Calculated properties

monoclinic HfO2 [P21/c], Mg on Hf's site next to Y on Hf's site
functional: r2SCAN
E_bind (Mg_Hf× + Y_Hf′ ⇌ (Mg_Hf-Y_Hf)′, > 0 is attractive): 0.25 eV
E_bind (Mg_Hf′′ + Y_Hf′ ⇌ (Mg_Hf-Y_Hf)′′′, > 0 is attractive): -0.30 eV